DFT results

thermal ALD of RuAl on Al-terminated RuAl(100) from [RuCl2(CO)3]2, then Al(N(CH3)2)3, then H2, doses: 10 Pa for 2 s then 100 Pa for 10 s then 100 Pa for 10 s, with 5 s purges by a mean-field microkinetic model on optB88-vdW//rev-vdW-DF2 (worse than guessing on published processes) (remark: this model missed its lab check; growth from the precursor alone may be false; the model has no sink for the precursor's carbon, so any that stays limits growth; no growth of RuAl, with solid C favoured; that may be false, as this functional puts deposition too far uphill; the co-reactant alone keeps depositing its own metal) → net GPC (Al, 300 °C) 0.00 atoms/nm², net GPC (Ru, 300 °C) 0.00 atoms/nm²
IrF6/AlH(CH3)2 thermal ALD of IrAl (IrF6 dosed first) on Al/Ir-terminated IrAl(110), doses: 10 Pa for 2 s then 100 Pa for 10 s, with 5 s purges by a mean-field microkinetic model on RPBE//rev-vdW-DF2 (worse than guessing on published processes) (remark: this model missed its lab check; some by-products' volatility is assumed; saturation is unsure, as dense layers rebuild the surface; no growth of IrAl, with solid C favoured; that may be false, as this functional puts deposition too far uphill; not yet steady) → net GPC (Al, 100 °C) -0.082 atoms/nm², net GPC (Ir, 100 °C) 0.00 atoms/nm²
thermal ALD of RhAl on Al/Rh-terminated RhAl(110) using RhCl3, Al(CH3)2Cl and H2 in sequence, doses: 10 Pa for 2 s then 100 Pa for 10 s then 100 Pa for 10 s, with 5 s purges by a mean-field microkinetic model on RPBE//rev-vdW-DF2 (worse than guessing on published processes) (remark: this model missed its lab check; growth from the precursor alone may be false; saturation is unsure, as dense layers rebuild the surface; unlimited, CVD-like growth from an endless supply of gas, off the film's composition) → net GPC (Al, 200 °C) 0.011 atoms/nm², net GPC (Rh, 200 °C) 39 atoms/nm², net GPC (Al, 300 °C) 39 atoms/nm², net GPC (Rh, 300 °C) 1300 atoms/nm², net GPC (Al, 400 °C) 350 atoms/nm², net GPC (Rh, 400 °C) 14000 atoms/nm²
CoAl growth by thermal ALD on mixed Al/Co-terminated CoAl(110) with the pulse sequence Co(iPrDAD)2–Al(CH3)2Cl–H2, doses: 10 Pa for 2 s then 100 Pa for 10 s then 100 Pa for 10 s, with 5 s purges, iPr-dad: 1,4-diisopropyl-1,4-diazabutadiene by a mean-field microkinetic model on r²SCAN+rVV10//rev-vdW-DF2 (worse than guessing on published processes) (remark: this model missed its lab check; the model has no sink for the precursor's carbon, so any that stays limits growth; the slab's lower magnetic state isn't used; self-limited growth, with solid AlN favoured) → net GPC (Al, 400 °C) 0.66 atoms/nm², net GPC (Co, 400 °C) 0.55 atoms/nm²
three-step thermal ALD of TiAl on the aluminum-terminated (110) surface of γ-TiAl with Ti(CH3CH(CH3)O)4, Al(CH3)3 and H2 dosed in that order, doses: 10 Pa for 2 s then 100 Pa for 10 s then 100 Pa for 10 s, with 5 s purges by a mean-field microkinetic model on rev-vdW-DF2 (worse than guessing on published processes) (remark: this model missed its lab check; the model has no sink for the precursor's carbon, so any that stays limits growth; saturation is unsure, as dense layers rebuild the surface; no growth of TiAl, with solid TiC favoured; that may be false, as this functional puts deposition too far uphill) → net GPC (Al, 200 °C) 0.00 atoms/nm², net GPC (Ti, 200 °C) 0.00 atoms/nm²
thermal ALD of Al3Ti on Al-terminated Al3Ti(110) from Ti(N(CH3)2)2Cl2, then Al(N(CH3)2)3, then H2, doses: 10 Pa for 2 s then 100 Pa for 10 s then 100 Pa for 10 s, with 5 s purges by a mean-field microkinetic model on r²SCAN+rVV10//rev-vdW-DF2 (worse than guessing on published processes) (remark: this model missed its lab check; growth from the precursor alone may be false; the model has no sink for the precursor's carbon, so any that stays limits growth; saturation is unsure, as dense layers rebuild the surface; no growth of Al3Ti, with solid TiN favoured; that may be false, as this functional puts deposition too far uphill; not yet steady) → net GPC (Al, 300 °C) 0.00 atoms/nm², net GPC (Ti, 300 °C) 0.087 atoms/nm²
thermal ALD of CuAl2 on Al-terminated θ-CuAl2(001) from [CuCl]3, then Al(CH3)2Cl, then H2, doses: 10 Pa for 2 s then 100 Pa for 10 s then 100 Pa for 10 s, with 5 s purges by a mean-field microkinetic model on rev-vdW-DF2 (worse than guessing on published processes) (remark: this model missed its lab check; growth from the precursor alone may be false; saturation is unsure, as dense layers rebuild the surface; no growth of CuAl2, with solid C favoured; that may be false, as this functional puts deposition too far uphill; not yet steady; a gap in growth may be false, as a full layer can jam in the model) → net GPC (Al, 200 °C) 0.00 atoms/nm², net GPC (Cu, 200 °C) 0.015 atoms/nm²
three-step thermal ALD of NiAl on the Al/Ni-terminated (110) surface of NiAl with NiCl2, Al(N(CH3)2)3 and H2 dosed in that order, doses: 10 Pa for 2 s then 100 Pa for 10 s then 100 Pa for 10 s, with 5 s purges by a mean-field microkinetic model on r²SCAN+rVV10//rev-vdW-DF2 (worse than guessing on published processes) (remark: this model missed its lab check; growth from the precursor alone may be false; self-limited growth, off the film's composition; the amount may depend on the film's assumed reach) → net GPC (Al, 400 °C) 39 atoms/nm², net GPC (Ni, 400 °C) 24 atoms/nm²
ScCl3/Al(CH3)3 thermal ALD of Al3Sc (ScCl3 dosed first) on Al/Sc-terminated Al3Sc(111), doses: 10 Pa for 2 s then 100 Pa for 10 s, with 5 s purges by a mean-field microkinetic model on RPBE//rev-vdW-DF2 (worse than guessing on published processes) (remark: this model missed its lab check; saturation is unsure, as dense layers rebuild the surface; no growth of Al3Sc; that may be false, as this functional puts deposition too far uphill) → net GPC (Al, 100 °C) 0.00 atoms/nm², net GPC (Sc, 100 °C) 0.00 atoms/nm²
AB-type thermal ALD process for Al3Ta on Al-terminated Al3Ta(110) (A = Ta(N(CH3)2)5, B = Al(CH3)3), doses: 10 Pa for 2 s then 100 Pa for 10 s, with 5 s purges by a mean-field microkinetic model on optB88-vdW//rev-vdW-DF2 (worse than guessing on published processes) (remark: this model missed its lab check; the model has no sink for the precursor's carbon, so any that stays limits growth; saturation is unsure, as dense layers rebuild the surface; no growth of Al3Ta, with solid TaC favoured; that may be false, as this functional puts deposition too far uphill) → net GPC (Al, 200 °C) 0.00 atoms/nm², net GPC (Ta, 200 °C) 0.00 atoms/nm²